DFT results

* CsBaCrN3 [Cmce]: r2SCAN volume per atom 19 Å³/atom
* AlSiSe [R$\bar{3}$m, rhombohedral], gap: G0W0: r2SCAN+D4 with the gap of G0W0@r2SCAN, with independent particles largest principal refractive index in the long-wavelength limit 2.69, single-oscillator energy E$_0$ 5.5 eV
* SnRhMn [P6$_3$/mmc, hexagonal]: r2SCAN heat of formation -0.4 eV per atom
* Sr6La3Ga2GeV6O27 [P-31m]: r2SCAN (remark: the magnetic order is undecided) maximum on-site magnetic moment 0.91 Bohr magnetons, magnetization 0.16 T, magnitude of the spin polarization at the Fermi level 100 %, energy by which FM order is favored over the best competing order 6 meV per magnetic atom
* L12 Pt$_3$Hf, (1 1 1) slab: r2SCAN surface energy per unit area 1.9 J/m2
* SnAgKS$_3$ [Pc, monoclinic]: r2SCAN volume per atom 28 Å³/atom
* ZnSb$_2$ [P4$_1$2$_1$2, tetragonal]: r2SCAN+rVV10 computed VBM–CBM gap 1.0 eV
* Ti2C [R-3m]: vdW-DF3-opt2 volume per atom 13 Å³/atom
* AgLaCaSe$_2$S [Cmcm, orthorhombic], (0 1 1) slab: r2SCAN surface energy per unit area 0.5 J/m2
* MoTi$_3$ [Fm$\bar{3}$m, cubic]: r2SCAN volume per atom 17 Å³/atom
* TmHO [F$\bar{4}$3m, cubic], temperature: 300, mass of: O, mass: 32.0: Boltzmann equation in r2SCAN, with O's mass set to 32 average lattice thermal conductivity at room temperature (BTE, r2SCAN) with the atomic mass of one element changed 25.31 W/m·K, largest eigenvalue of κ$_{lat}$ (r2SCAN, phonon BTE, T = 300 K, one element's mass altered) 25.31 W/m·K, lattice thermal conductivity along the least conductive direction at room temperature (BTE, r2SCAN, one element's atomic mass modified) 25.31 W/m·K, lattice thermal conductivity anisotropy κ$_{max}$/κ$_{min}$ at room temperature with one element's mass changed (BTE, r2SCAN) 1.00, orientationally averaged lattice thermal conductivity κ$_l$ at room temperature with monoisotopic elements and mass substitution on one species (Peierls–Boltzmann equation, r2SCAN) 25.33 W/m·K, mean relative phonon linewidth at room temperature (BTE, r2SCAN, one element's mass changed) 1.05 %
* PdBaO$_3$ [P6$_3$cm, hexagonal]: HSE06 computed VBM–CBM gap 3.4 eV
* AgScSe2 [P-3m1], temperature: 300: Boltzmann equation in r2SCAN mean relative phonon linewidth at room temperature (BTE, r2SCAN) 8.70 %
* half-Heusler PtScSb: PBEsol K$_0$ 125 GPa
* AlGaN$_2$ [Pmc2$_1$, orthorhombic]: r2SCAN density 4.76 g/cc, decomposition energy ΔE$_d$ (compound minus competing phases) 3 meV per atom, cohesive energy 5.14 eV per atom
* B2OS2 [Cmc21], temperature: 300, grain: 20: r2SCAN r2SCAN Boltzmann-transport lattice thermal conductivity κ$_l$ along the best-conducting direction at room temperature 37.37 W/m·K, average lattice thermal conductivity κ$_L$ at room temperature without isotope scattering (Boltzmann transport equation, r2SCAN) 35.49 W/m·K, relative weight of four-phonon processes in the scattering of heat-conducting phonons at room temperature (r2SCAN Boltzmann transport) 1.8 %, Λ$_{50}$ at room temperature (phonon BTE, r2SCAN) 88.3 nm, κ$_L$ along a at room temperature (BTE, r2SCAN) 37.37 W/m·K, κ$_{lat}$,b (300 K, BTE, r2SCAN) 30.96 W/m·K
* Cs3Al3OSe4S [P21/c]: r2SCAN K$_0$ 21 GPa
* Cu$_{10}$Si$_3$ [P$\bar{4}$3m, cubic]: r2SCAN intermediate-to-maximum principal plasma frequency ratio 1, solar-weighted absorptance of a planar surface 31 %, visible light transmission (VLT) at 10 nm film thickness 19 %, negative of the ratio of the real to the imaginary part of the permittivity at 633 nm 0.55, reflectance at 633 nm 69 %, polarization-dependent reflectance difference (633 nm) 0 points
* VO [Cmcm]: r2SCAN+U density 5.55 g/cc, decomposition energy ΔE$_d$ (compound minus competing phases) 19 meV per atom [observed: VO (Fm-3m): density 5.758 g/cm³]
* Ni$_8$Ca$_3$LiO$_{16}$ [Pm, monoclinic], (1 0 $\bar{1}$) slab: r2SCAN surface energy per unit area 1.2 J/m2
* Be$_4$CuO$_5$ [C2, monoclinic]: r2SCAN+U shear modulus G 89 GPa, Young's modulus 233 GPa
* MgRhB [Fddd]: r2SCAN volume per atom 12 Å³/atom
* NiMg$_3$O$_4$ [R$\bar{3}$m, rhombohedral]: r2SCAN+U+rVV10 K$_0$ 181 GPa
* Mn$_3$WDy$_3$CaB$_{16}$ [Pm, monoclinic]: r2SCAN density 7.37 g/cc, decomposition energy ΔE$_d$ (compound minus competing phases) 19 meV per atom, DOS at the Fermi level 0.17 per eV per atom